Calculated properties

Compound, Case, Functional, Remark, Ga 1s BE shift (initial state only) vs. mean Ga BE of the defect-free film [eV], "Ga 1s binding energy shift without final-state effects, relative to the same atom in the absence of the defect [eV]"
a-In–Ga–Zn–O with cation ratio In:Ga:Zn = 2:3:1, "Ga atom (bonded to 5 O; 3.96 Å from the defect) at an O vacancy (charge 0; the missing O was bonded to 1 In and 2 Ga; nearest metals Ga at 1.6 Å, Ga at 1.6 Å, In at 2.3 Å, Ga at 3.5 Å and Ga at 3.8 Å)", DFT-r2SCAN, not checked against measurements; a learned potential made the glass; with the core hole its sign may differ, -0.27, 0.14
amorphous In-Ga-O with In:Ga = 3:1, "Ga atom (bonded to 4 O; 4.00 Å from the defect) at an O vacancy (charge +2; the missing O was bonded to 2 In and 1 Ga; nearest metals In at 2.3 Å, Ga at 2.3 Å, In at 2.4 Å, Ga at 3.2 Å and In at 3.4 Å)", DFT-r2SCAN, "not checked against measurements; a learned potential made the glass; includes a lasting rearrangement of the glass; without the cell's charged background, about 0.2 eV higher per unit of positive charge; with the core hole its sign may differ", 0.29, 0.42
amorphous Ga-Zn-O with Ga:Zn = 1:2, "Ga atom (with a share of the trapped electrons; neighbours O at 1.83, 1.90 and 1.91 Å; nearest metal Ga at 2.48 Å; 1.43 Å from the defect) at an O vacancy (charge 0; the missing O was bonded to 3 Ga; nearest metals Ga at 1.4 Å, Ga at 1.7 Å, Ga at 2.4 Å, Zn at 3.4 Å and Zn at 3.7 Å)", DFT-r2SCAN, not checked against measurements; a learned potential made the glass; includes a lasting rearrangement of the glass; with the core hole its sign may differ, 0.14, -0.17
amorphous Ga-Zn oxide (Ga:Zn = 2:1), "Ga atom (bonded to 5 O; 3.15 Å from the defect) at an O vacancy holding two H (charge +2; as one H on metal and a hydroxyl; the missing O was bonded to 2 Ga and 2 Zn; nearest metals Ga at 1.7 Å, Ga at 2.3 Å, Zn at 2.4 Å, Zn at 2.5 Å and Ga at 3.5 Å)", DFT-r2SCAN, "not checked against measurements; a learned potential made the glass; without the cell's charged background, about 0.2 eV higher per unit of positive charge; with the core hole its sign may differ", -0.29, 0.32